Computed values

Within RPBE//rev-vdW-DF2, CH2OH adsorbed on Rh(111) with an Cl precoverage of 7.0 nm⁻² (supercell area of 1.01 nm²) (remark: the same calculation in rev-vdW-DF2 missed its lab check on clean surfaces) is found to have a formation energy (gas-phase references: CH4, H2O, H2) of 2.50 eV and a ΔE_ads relative to the clean surface (positive = weaker adsorption) of 0.75 eV.
Within r2SCAN-D4//ωB97X-D3(BJ), the gas-phase dissociative electron attachment e⁻ + AlMe2(dmp) → AlMe(dmp) + CH3⁻ (dmp: 3-dimethylaminopropyl) (remark: not checked against measurements) is found to have a 0 K thermochemical threshold energy of 3.49 eV.
The initial uptake of WCl5 after the inhibitor bis(dimethylamino)dimethylsilane (100 Pa; a full layer wherever it stays) on pair of bare W(110) and, as its reference, amorphous SiO2 with 4.1 OH/nm² (gas-phase precursor at a pressure of 10 Pa) was studied in transition-state theory on r2SCAN+rVV10 (no better than guessing on published processes) (remark: this method missed its lab check on sticking probabilities; first steps on ideal surfaces, not a film's selectivity; one patch of a glass that a learned potential made; the slab has a lower form; this approach missed its lab check on selectivity; uptake on W(110) is rough), where its log10 uptake rate on W(110) minus log10 uptake rate on SiO2 at 250 °C equals 5.2.
Within PBE0-D3(BJ)//ωB97X-D3(BJ), gaseous ZrF3(NMe2) (name: (dimethylamido)trifluorozirconium) (remark: not checked against measurements) is found to have an ionisation energy (vertical) of 9.00 eV, an AIE of 8.36 eV, an adiabatic electron affinity EA_ad of 0.20 eV and an anion vertical electron detachment energy (VEDE) of 1.49 eV.